Calculated properties

1. Mg₃SSe₂ in Imm2, no. 44: LDA mean atomic volume 24.7 Å3/atom